Calculations on Ta6S [P-1] with r2SCAN meta-GGA yield a shear modulus of 80 GPa and a Young's modulus of 212 GPa.
With r2SCAN meta-GGA, we obtain for K3BiO4 [P-1] a shear modulus of 18 GPa and a Young's modulus of 47 GPa.
Calculations on Y2GeO2 [I4/mmm] with r²SCAN+rVV10 yield a shear modulus of 34 GPa and a Young's modulus of 88 GPa.
With DFT (PBEsol), we obtain for YMg2In3 [Pmmm] a shear modulus of 23 GPa and a Young's modulus of 59 GPa.
Calculations on UZrC2 [R-3m] with r2SCAN meta-GGA yield a shear modulus of 118 GPa and a Young's modulus of 287 GPa.
With r²SCAN+rVV10, we obtain for LiSi2P3 [Cmc21] a shear modulus of 39 GPa and a Young's modulus of 99 GPa.
With r2SCAN meta-GGA, we obtain for Li2Ta3N5 [C2/m] a shear modulus of 173.9 GPa and a Young's modulus of 424 GPa.
With r2SCAN meta-GGA, we obtain for Ti2V [I4/mmm] a shear modulus of 42 GPa and a Young's modulus of 113 GPa.
With r2SCAN meta-GGA, we obtain for U2Co2Al [P4/mbm] a shear modulus of 33 GPa and a Young's modulus of 91 GPa.
With r2SCAN meta-GGA, we obtain for MgCd2Te3 [Cmc2_1] a shear modulus of 13 GPa and a Young's modulus of 36 GPa.
Calculations on CrB-type ScSi [Cmcm] with DFT (PBEsol) yield a shear modulus of 74 GPa and a Young's modulus of 182 GPa.
Calculations on Pd4Sn [I4/m] with r2SCAN meta-GGA yield a shear modulus of 39 GPa and a Young's modulus of 109 GPa.